Formula & Case & Functional & Remark & Potential energy (relative to the slab at rest and the projectile far away) [eV] \\
\hline
clean Si(100)-p(2×2) with buckled dimers & one impact of a neutral 50 eV Xe atom, perpendicular impact, aimed 1.79 Å laterally from a surface Si at the very top and 0.84 Å from a deeper Si 1.4 Å beneath the top, 0 K slab, at the instant of greatest force on the projectile & RPBE on r²SCAN geometries & not checked against measurements; one trajectory, not a mean & 11.39 \\
fluorinated monoclinic HfO2(-111), with 18.3 F per nm² & one impact of a neutral 50 eV Ne atom, incident along the normal, on a line that passes 1.14 Å from F 1.0 Å above the top and 1.30 Å from Hf 0.5 Å below the top, slab at 0 K, at the moment of the greatest force on the projectile & RPBE on r²SCAN geometries & not checked against measurements; one trajectory, not a mean & 23.71 \\